DFT results

formula	space group	system	functional	remark	result
gaseous IrI2	-	name: iridium diiodide	r2SCAN-D4//ωB97X-D3(BJ)	not checked against measurements; probably a little low, as the bonds to iodine come out too short	E(neutral) − E(anion) with both at the neutral equilibrium geometry 2.96 eV; anion vertical detachment energy 3.09 eV
α-quartz SiO2	P3221	Y on Si's site, net spin 2 μB at charge +1 and 1 μB at charge 0	HSE06	it has rearranged away from the named sites; the same atoms are lower as another defect	configuration coordinate displacement ΔQ for the +1/0 transition 6.46 amu^½ Å; max. atomic displacement, +1/0 0.51 Å
t-phase ZrO2 (P42/nmc) with 3.12% Ba (cation-site basis) and 1.56% compensating O vacancies (O-site basis)	-	clamped to the polar phase's (111) plane at +2% biaxial strain, in its own lowest orientation, one quasi-random Zr31BaO63 cell	HSE06 on r2SCAN+rVV10 geometries	the same calculation in r2SCAN+rVV10 missed its lab check; the tetragonal cell is distorted, and is tetragonal only on average	energy relative to the polar orthorhombic Pca2_1 film 10.7 meV per formula unit
reaction Al(acac)(CH3)* → Al(CH3)* + acac* on Co(0001)	-	acac: acetylacetonate	harmonic transition-state theory on optB88-vdW//rev-vdW-DF2	the same calculation in rev-vdW-DF2 missed its lab check on barriers	log10 of the forward rate coefficient in s⁻¹ at 200 °C 2.4; log10 of the forward rate coefficient in s⁻¹ at 300 °C 4.3; log10 of the forward rate coefficient in s⁻¹ at 400 °C 5.7; log10 kb (s⁻¹ per site, unit coverages) at 300 °C 11.0